Simulation summary

## trigonal Hf$_{8}$C$_{3}$N$_{3}$S$_{2}$ [P$\bar{3}$m1], neutral V$_{N}$ (site 2 of 2), 48-atom simulation cell, with respect to the elemental phases
r²SCAN+D3(BJ) results
E$_{form}$: 3.66 eV

## Zr4CoAg [P4/mmm, no. 123]
PBEsol results
average DOS within approximately ±0.4 eV of the Fermi level: 0.806 states/eV per atom
electron spin polarization in an energy window around E$_{F}$: -6.87 %
max. atomic spin moment m$_{s}$: 0.621 μ_B

## Mg2Cd2STe3 [Pm], Cl substituting for S, 1 in 4
optB88-vdW results
theoretical width of the largest electronic gap close to E$_{F}$: 0.990 eV
theoretical E$_{gap}$ (HOMO-LUMO): 0.000 eV

## LiSrAs [Pnma], (010) surface, 9.0 Å film
BEEF-vdW results
EA: 2.44 eV

## rhombohedral Sn$_{4}$Ni$_{3}$ [R$\bar{3}$m], (0001) surface plane, 8.7 Å thick film
HSE06 results
remark: doubtful: it includes the strain energy of another functional's geometry
surface energy γ: 0.91 J/m²

## ZrNbAlC [P-3m1], (10-10) surface, 8.3 Å film
r²SCAN+rVV10+SOC results
theoretical band-gap energy: 0.00 eV

## CdSn2S3 [Imm2], sheet, 1 layer
N12-SX results
theoretical direct band gap: 1.971 eV

## rhombohedral V$_{2}$Ti$_{2}$C$_{3}$N [R$\bar{3}$m]
PBEsol results
average DOS within approximately ±0.4 eV of the Fermi level: 0.431 states/eV per atom

## CrB-type manganese monoboride, (100) surface plane, 5.8 Å thick film
PBEsol results
average DOS within approximately ±0.2 eV of the Fermi level: 0.685 states/eV per atom
electron spin polarization in an energy window around E$_{F}$: 0.27 %
max. atomic spin moment m$_{s}$: 2.567 μ_B

## rhombohedral Y$_{3}$Se$_{2}$ [R$\bar{3}$m], (11$\bar{2}$0) surface plane, 7.8 Å thick film
r²SCAN results
surface energy γ: 1.03 J/m²

## cubic PdFr$_{2}$Br$_{6}$ [Fm$\bar{3}$m], (111) surface plane, 6.2 Å thick film
r²SCAN results
ionization potential (IP): 6.35 eV

## trigonal CoRh$_{2}$ [P$\bar{3}$m1]
r²SCAN results
net magnetization: 0.76 μB/atom

## trigonal Cu$_{8}$Mg$_{3}$Sr [P3m1]
PBEsol results
average DOS within approximately ±0.4 eV of the Fermi level: 0.356 states/eV per atom

## Al2SnBr6 [R3]
r²SCAN+D3(BJ) results
m$_{h}$* (harmonic average over directions): 1.108 m0

## monoclinic Zn$_{3}$SeTe$_{2}$ [Cc]
PET-OMat-S (machine-learned potential) results
atomic volume: 27.5 A^3/atom

## B2 InPd, Mg$_{In}$, 1 out of 16
r²SCAN results
average DOS within approximately ±0.4 eV of the Fermi level: 0.318 states/eV per atom